DFT results

Q: What does r2SCAN give for C1 Cr2 Sc2 Si2 (space group C2/m, #12) (under an applied pressure of 4 GPa)?
A: The near-Fermi-level density of states (DOS, window half-width ≈ 0.2 eV) is 0.333 states/eV per atom.

Q: What does HSE12s give for Al1 Co1 Mn1 Pt1 (space group F-43m, #216)?
A: The near-Fermi-level density of states (DOS, window half-width ≈ 0.2 eV) is 0.348 states/eV per atom, the spin polarisation of the electronic states near the Fermi level is -27.35 %, the polycrystalline shear modulus in the Voigt-Reuss-Hill approximation is 64.89 GPa, the Young's modulus E in the Hill approximation is 165.7 GPa, the elastic stiffness c11 is 176.3 GPa and the elastic stiffness c12 is 97.74 GPa.

Task: estimate the WC result for Ce4 Cu1 In2 Pt3 (space group Amm2, #38).
Answer: near-Fermi-level density of states (DOS, window half-width ≈ 0.2 eV) 1.924 states/eV per atom

Q: What does PBEsol give for Cr2 N1 Zn1 (space group P63/mmc, #194)?
A: The near-Fermi-level density of states (DOS, window half-width ≈ 0.2 eV) is 0.665 states/eV per atom, the polycrystalline shear modulus in the Voigt-Reuss-Hill approximation is 102.2 GPa, the Young's modulus E in the Hill approximation is 255.5 GPa, the elastic stiffness c11 is 288.4 GPa, the elastic stiffness c12 is 27.11 GPa and the elastic stiffness c13 is 171.3 GPa.